Simulation summary

Calculations on ZrY2P3 (Fmmm) with r2SCAN+SOC yield a theoretical electronic band gap of 0.00 eV.